Formula	Case	Method	Remark	Final-state contribution to the Al 2p3/2 core-level shift relative to the substrate peak [eV]
AlN(0001), with three F for every four top Al atoms	surface Al atom (bonded to 3 N, and to Cl of the adsorbate; 1.8 Å below the adsorbate-free surface's top heavy atom; one of 2 alike) beside intact adsorbed SiH2Cl2, coverage 1.00 per nm²	r²SCAN ΔSCF on r²SCAN+rVV10 geometries	its lab check passed, but had no case like this; the slab has an unscreened polarization field; at best metastable, as a reacted form is lower; a bond of the surface opens	0.10